First-principles data

Compound  Symmetry  Case  Theory  Remark  Result
Zr12Al5InN6  P-62m  -  r2SCAN meta-GGA  -  DOS within ~0.4 eV of E_F 0.371 states/eV per atom; excess enthalpy over a mechanical mixture of P63/mmc Zr2InN and P63/mmc Zr2AlN 3.069 meV atom⁻¹
CaAu2In2  P-1  -  r2SCAN meta-GGA  -  DOS within ~0.4 eV of E_F 0.294 states/eV per atom
Pd8In  I4/mmm  -  DFT (PBEsol)  -  ΔE_f -0.22 eV/atom
TaW3SSe7  P3m1  -  r2SCAN+rVV10  -  DOS within ~0.4 eV of E_F 0.198 states/eV per atom
K2PbSnAs2  P3m1  (11-20) surface, 10.5 Å film  HSE06 hybrid DFT  -  ionization potential 3.69 eV
Cu2InMnSe4  I-42m  Ga substituting for In, 1 in 4  r2SCAN meta-GGA  -  DOS within ~0.4 eV of E_F 0.401 states/eV per atom; spin polarization near the Fermi level 58.45 %; net magnetic moment of the simulation cell (spin only) 16 Bohr magnetons; highest spin moment of any atom 4.242 Bohr magnetons
rock-salt InAs  -  (001) surface, 11.3 Å film  WC  doubtful  DOS within ~0.2 eV of E_F 0.535 states/eV per atom
V2Bi  I4/mmm  -  r2SCAN meta-GGA  -  average volume per atom 18.6 A^3/atom
half-Heusler UNiSn  -  Zn-for-Ni substitution (ZnNi), 1 in 8  DFT (PBEsol)  -  lattice constant a 6.327 Å; avg. dopant–NN distance (8 neighbors) 2.803 Å; relative variation of the volume per atom 1.498 %
GeSiC  P-3m1  neutral Si-on-Ge antisite, 24-atom cell, from the pure elements  HSE06 hybrid DFT  doubtful: it includes the strain energy of another functional's geometry  formation energy -0.42 eV
CsKPdH2  I4mm  -  HLE17  -  direction-averaged hole mass m_h (harmonic mean) 2.471 m0
Mg11MnB4N12  Cm  close pair  HSE06 hybrid DFT  doubtful: the reference from which the result counts may be unsound  pair interaction energy E_int (negative values indicate attraction) -0.218 eV